Computed values

the study of adsorption in BEEF-vdW (on RPBE's structures) predicts that a (001)-oriented surface of yttrium indium arsenide (Y<sub>3</sub>InAs<sub>3</sub>) (P4/nmm) (slab: large) has a Bayesian error estimate σ for the adsorption energy of hydrogen (BEEF-vdW) of 0.08 eV, a σ(E<sub>ads</sub>) of CO from the BEEF-vdW ensemble of 0.13 eV and a BEEF-vdW ensemble spread of the difference between the H* and CO* binding energies of 0.09 eV.

the study of adsorption in BEEF-vdW (on RPBE's structures) predicts that a (10-10)-oriented surface of platinum silicide (Pt<sub>2</sub>Si<sub>3</sub>) (P6<sub>3</sub>/mmc) (slab: large) has a Bayesian error estimate σ for the adsorption energy of hydrogen (BEEF-vdW) of 0.07 eV, a σ(E<sub>ads</sub>) of CO from the BEEF-vdW ensemble of 0.11 eV and a BEEF-vdW ensemble spread of the difference between the H* and CO* binding energies of 0.07 eV.